Simulation summary

Calculations on W$_\text{Hf}$ in HfZrO$_4$ in No. 2 (chemically ordered alloy) with DFT-HSE06 yield a r$_{min}$(W–O), charge state q = +2 of 1.85 angstrom, a tungsten displacement from the lattice site in the +2 charge state of 0.03 angstrom, a r$_{min}$(W–O), charge state q = +1 of 1.91 angstrom, a tungsten displacement from the lattice site in the +1 charge state of 0.05 angstrom, a r$_{min}$(W–O), charge state q = 0 of 2.02 angstrom and a tungsten displacement from the lattice site in the 0 charge state of 0.04 angstrom.

With DFT-HSE06, we obtain for W$_\text{Li}$ in ferroelectric LiNbO$_3$ in No. 161 a r$_{min}$(W–O), charge state q = +2 of 1.96 angstrom, a tungsten displacement from the lattice site in the +2 charge state of 0.34 angstrom, a r$_{min}$(W–O), charge state q = +1 of 1.97 angstrom, a tungsten displacement from the lattice site in the +1 charge state of 0.39 angstrom, a r$_{min}$(W–O), charge state q = 0 of 2.07 angstrom and a tungsten displacement from the lattice site in the 0 charge state of 0.40 angstrom.

With DFT-HSE06, we obtain for W$_\text{Ge}$ in α-quartz GeO$_2$ a r$_{min}$(W–O), charge state q = +2 of 1.76 angstrom, a tungsten displacement from the lattice site in the +2 charge state of 0.02 angstrom, a r$_{min}$(W–O), charge state q = +1 of 1.82 angstrom, a tungsten displacement from the lattice site in the +1 charge state of 0.01 angstrom, a r$_{min}$(W–O), charge state q = 0 of 1.90 angstrom and a tungsten displacement from the lattice site in the 0 charge state of 0.06 angstrom.